Computed values

DFT-LDA predicts that Cs2HfBr5I in #107 has a computed band-gap energy of 2.53 eV.

SCAN gives PdAuSn in #216 a computed band-gap energy of 0.00 eV.

DFT-LDA predicts that Li8In in #139 has a computed band-gap energy of 0.00 eV.

HSE06 hybrid DFT gives BaSb3 in #14 (-2.4% biaxial strain in the (001) plane) a computed band-gap energy of 0.89 eV.

PBEsol+DMFT predicts that Cr4PtPdNi2 in #65 (at 10 GPa) has a computed band-gap energy of 0.00 eV.

DFT-LDA predicts that D022 Pd3In (+3% uniaxial strain along [100]) has a computed band-gap energy of 0.00 eV.

HSE06 hybrid DFT gives Hf4PbSe8Te2 in #156 a computed band-gap energy of 0.00 eV.

rSCAN gives ScTaO4 in Cmmm (+2% uniaxial strain along [010], other dimensions held) a computed band-gap energy of 3.06 eV.

AM05 gives SrAg3Al2 in #191 (+3% uniaxial strain along [0001], other dimensions held) a computed band-gap energy of 0.00 eV.

r2SCAN meta-GGA gives Mg2Sc2O5 in #194 (-3% uniaxial strain along [1-100]) a computed band-gap energy of 3.27 eV.

r²SCAN+D3(BJ) predicts that C9H5N in #2 (+0.75% biaxial strain in the (001) plane) has a computed band-gap energy of 3.08 eV.

DD-r²SCANH predicts that NaLiNb2S4 in #164 has a computed band-gap energy of 1.13 eV.